formula, symmetry, system, functional, density of states within about 0.2 eV of the Fermi level [states/eV per atom], largest spin moment on one atom [μB]
V₂MnCo, "P4/mmm, tetragonal", "(110) surface plane, t_film = 4.0 Å", vdW-DF-cx, 0.951, 0.004